Calculations on MgZn3O4 in P3m1 (+0.5% biaxial strain in the (0001) plane) with GGA-PBE (remark: without LO-TO splitting) yield a top zone-centre optical mode of 566 cm⁻¹.